Computed values

Compound	Symmetry	System	Method	Remark	Surface formation energy [J m⁻²]
Ba3Sb2O8	R-3m, rhombohedral	(01-15) facet	DFT-r2SCAN	-	0.6
Li2CdGe	F-43m, cubic	(111) facet	r2SCAN+D4	-	0.7
Hg2AuInTe4	I-42m	(101) surface	r2SCAN+rVV10	perhaps lowered by a distortion	0.3
Nb2WO5I6	C2, monoclinic	(100) facet	r2SCAN+D4	-	0.1